Simulation summary

Compound	Symmetry	System	Method	Remark	Result
gaseous AlCl(SH)	-	name: chloro(sulfanyl)aluminium	binary-encounter-Bethe (BEB) theory on Hartree-Fock orbitals with an ωB97M-V threshold	not checked against measurements	total ionisation cross section σ_ion for 10 eV electrons 0.299 Å²; total ionisation cross section σ_ion for 12 eV electrons 0.816 Å²; total ionisation cross section σ_ion for 15 eV electrons 2.29 Å²; total ionisation cross section σ_ion for 20 eV electrons 4.99 Å²; total ionisation cross section σ_ion for 30 eV electrons 8.09 Å²; total ionisation cross section σ_ion for 50 eV electrons 10.1 Å²
a-HfO₂ slab with 6.7 surface OH per nm²	-	reaction [C4H11O3P]* + Ru(tmm)(CO)3 → [C4H11O3P]Ru(tmm)(CO)2* + CO (Ru(tmm)(CO)3 = tricarbonyl(trimethylenemethane)ruthenium) at a full inhibitor layer of butylphosphonic acid (bound by BuPO3H2 + OH* → PC4H10O3* + H2O; 3.3 per nm²), 1.19 nm² cell, gas at 10 Pa	transition-state theory on ωB97M-V//r2SCAN+rVV10	not checked against measurements; one patch of a glass that a learned potential made; with estimated vibrations	log10 of the site-normalized net reaction rate in s⁻¹ at 150 °C, with competing channels neglected -19.6; log10 of the site-normalized net reaction rate in s⁻¹ at 250 °C, with competing channels neglected -15.9; log10 of the site-normalized net reaction rate in s⁻¹ at 350 °C, with competing channels neglected -13.4
Cu₂O(100) with 5.6 bridging OH per 100 Å² (model for the native oxide on copper)	-	inhibitor layer of butanal (bound by butanal → C4H8O*), 1.43 nm² cell	rev-vdW-DF2//r2SCAN+rVV10	r2SCAN+rVV10 missed its lab check on layers' densities and losses; sensitive to the site; this layer may not form	reaction energy per newly adsorbed molecule as the surface density rises from 4.2 to 4.9 molecules/nm² -0.23 eV; reaction energy per newly adsorbed molecule as the surface density rises from 4.9 to 5.6 molecules/nm² 0.33 eV
an N dangling bond (backed by two Si) near the interface of Si3N4 on Si(111)	-	3.1 Å into the amorphous Si3N4 from interface 2	r2SCAN	one site in one model; shallow levels aren't counted	charge state of lowest formation energy over the whole Si band gap -1 e
gas-phase dissociation InCl3(thf) → InCl2(thf) + Cl	-	thf: tetrahydrofuran	r2SCAN-D4//ωB97X-D3(BJ)	not checked against measurements	energy required to break the bond at T = 0 K 3.93 eV
adsorbed NbBr₃ on Si-terminated NbSi₂(101̄2)	-	-	optB88-vdW//rev-vdW-DF2	the same calculation in rev-vdW-DF2 missed its lab check; the surface itself rearranges	adsorption energy E_ads (negative = bound) -4.50 eV; energy of formation from Nb(s), HBr(g) and H₂(g) -5.11 eV
CH3CHCO adsorbed on Co(0001)	-	-	RPBE//rev-vdW-DF2	the same calculation in rev-vdW-DF2 missed its lab check	adsorption energy E_ads (negative = bound) -0.40 eV; reaction energy to form it from the gases CH₄, H₂O and H₂ 4.32 eV
CH₂OH(ad) on a Ru(0001) slab preloaded with 1.9 C5H4Et groups per nm²	-	1.59 nm² cell	rev-vdW-DF2	-	d_min(C–Ru), adsorbate C to surface Ru 2.14 angstrom; d_min(H–Ru), adsorbate H to surface Ru 1.95 angstrom; d_min(O–Ru), adsorbate O to surface Ru 2.30 angstrom; maximum C–H bond distance in the adsorbate 1.16 angstrom; internal C-O bond length of the adsorbate 1.48 angstrom; internal O-H bond length of the adsorbate 0.98 angstrom
4H-carborundum	-	P–vacancy defect pair (P(Si)–Va(C)), 4H polytype, charge +2, spin 1/2, on the quasi-cubic site of C and the quasi-cubic site of Si, about C3v symmetry, nucleus: C with 1 P at 1.81 Å and 3 Si at 1.91 to 1.93 Å, 1.81 Å from the atom with the most spin, mean of 3 alike	r2SCAN on HSE06 geometries	in a test radical the isotropic part was over 25% off the all-electron value	carbon-13 contact hyperfine coupling 25.2 MHz; axial component b of the carbon-13 hyperfine tensor (A∥ = a + 2b) 5.31 MHz
a 5-layer stack of WSe2 in AbA CaC AcA BaB AbA stacking	-	sites lettered from the bottom, anions in capitals	rev-vdW-DF2 with spin-orbit coupling	not checked against measurements	vacuum-aligned CBM at fractional position 0.56 along Γ→K (top-side vacuum reference) -4.070 eV; layer-projected weight of the conduction band minimum (CBM) on layer 1 from the bottom 1 %; layer-projected weight of the conduction band minimum (CBM) on layer 2 from the bottom 8 %; layer-projected weight of the conduction band minimum (CBM) on layer 3 from the bottom 32 %; layer-projected weight of the conduction band minimum (CBM) on layer 4 from the bottom 47 %; layer-projected weight of the conduction band minimum (CBM) on layer 5 from the bottom 12 %
tetragonal (P42/nmc) HfO2 with Be on 3.12% of the cation sites and compensating vacancies on 1.56% of the O sites	-	clamped to the polar phase's (001) plane at 0% biaxial strain, in its own lowest orientation, one quasi-random Hf31BeO63 cell	r2SCAN+rVV10	the tetragonal cell is distorted, and is tetragonal only on average	Z*(Be), mean 2.03 e; Z*(Hf), mean 5.18 e; Z*(O), mean -2.58 e
c-[CCCHCHCCHCHCH]* → CCHCHCHCCHCHC* on Rh(111)	-	-	harmonic transition-state theory on rev-vdW-DF2	this method missed its lab check on barriers	log10 of the forward rate constant in s⁻¹ at 200 °C 3.1; log10 of the forward rate constant in s⁻¹ at 300 °C 4.8; log10 of the forward rate constant in s⁻¹ at 400 °C 6.1; log10 k_b(300 °C) in s⁻¹, backward reaction -0.1
hydrolytic Si–N scission mediated by aqueous H₃PO₄ in a Si(NHSiH₃)(OH)₂-NHSiH₃ cluster representing silicon nitride	-	3 further explicit waters, etchant at 1 mol/L, associative path	ωB97M-V/C-PCM//B3LYP-D4	this method missed its lab check	Gibbs free energy of the reactant complex relative to the separated reactants at 25 °C 25.8 kJ/mol; ΔG‡(TS1) vs. separated reactants (Si–O formation, 25 °C) 55.9 kJ/mol; ΔG of the first intermediate (adduct) vs. separated reactants at 25 °C 38.2 kJ/mol; G_rel of intermediate 2 (adduct, 25 °C, reference: reactants at infinite separation) 31.0 kJ/mol; Gibbs free energy of TS3 (H transfer) relative to the separated reactants at 25 °C 44.5 kJ/mol; Int3 adduct free energy vs. free reactants (25 °C) 7.4 kJ/mol
carbon	Fd3̄m, cubic	(111) intrinsic stacking fault, under 2% tensile biaxial strain in the plane	HSE06 on r2SCAN geometries	not checked against measurements	planar fault energy 426 mJ/m²
CH₂N* on Co/Si-terminated CoSi(100)	-	-	rev-vdW-DF2	-	total net Bader charge summed over the adsorbate atoms -1.26 e; work-function difference between the surface with and without the adsorbate, one adsorbate per 1.17 nm² -0.22 eV; highest unscaled harmonic adsorbate frequency ω_max 3081 cm⁻¹
(213̄4)-twin boundary in A3-structured Re	-	-	r2SCAN	not checked against measurements	work of separation (W_sep) 5.88 J/m^2
W	Im-3m	free-standing 0.67 nm thick (110) film, 3 atomic layers	RPBE on rescaled r2SCAN geometries	-	density of states at the Fermi level 0.899 states/(eV atom)
one Au atom on free-standing pristine monolayer 1H-WS2	-	-	HSE06+rVV10 on r2SCAN+rVV10 geometries	not checked against measurements	energy barrier for passing through the monolayer from the landing site 6.88 eV
one Ni atom on a free-standing pristine PtS₂ monolayer with the octahedral 1T structure	-	-	HSE06+rVV10 on r2SCAN+rVV10 geometries	the same calculation in r2SCAN+rVV10 missed its lab check	E_sheet + E_free atom − E_sheet+atom at the most stable site 1.80 eV
low-density amorphous InGaZnO₄ (5.24 g/cm³)	-	Zn atom (bonded to 4 O at 1.92 to 2.04 Å), defect-free, quenched sample 6	r2SCAN with semicore states	such values missed their lab check; a learned potential made the glass	C_Q(⁶⁷Zn) -19.2 MHz
elemental silicon	-	substitutional Pt dopant, in its lowest form at each charge	HSE06	-	thermodynamic transition level ε(+2/+1) relative to the valence band maximum at a hydrostatic volumetric strain of -1.5% 0.053 eV; thermodynamic transition level ε(+2/+1) relative to the valence band maximum at a hydrostatic volumetric strain of +1.5% 0.066 eV
amorphous In-Ga-Zn oxide (In:Ga:Zn = 2:1:1)	-	In atom (bonded to 5 O; 2.59 Å from the defect) at an O vacancy (charge 0; the missing O was bonded to 3 In and 1 Zn; nearest metals Zn at 1.7 Å, In at 1.8 Å, In at 2.2 Å, In at 2.6 Å and Zn at 3.5 Å)	r2SCAN	such values missed their lab check, which had only other elements; a learned potential made the glass	¹¹⁵In NQCC (C_Q) 393 MHz; quadrupolar asymmetry parameter η_Q 0.14
t-HfO₂:Ca (P42/nmc) with 3.12% Ca on the cation sublattice and 1.56% charge-compensating V_O on the O sublattice	-	clamped to the polar phase's (001) plane at -1% biaxial strain, in its own lowest orientation, one quasi-random Hf31CaO63 cell	HSE06 on r2SCAN+rVV10 geometries	the same calculation in r2SCAN+rVV10 missed its lab check	total energy relative to the ferroelectric orthorhombic (Pca2_1) film 56.5 meV per formula unit
gas-phase reaction AlBrI2 → AlI2 + Br	-	-	a collision-limit estimate on CCSD(T)//PBE0-D3(BJ) with Lindemann falloff	not checked against measurements	decadic logarithm of the maximum rate coefficient in s⁻¹ at 300 °C in 100 Pa of N₂ -22.7